Computed values

DFT (r2SCAN) gives hexagonal BaPt5 (#191) (biaxial ε∥ = -1%, (0001) plane) a volume per atom of 19.2 Å^3/atom.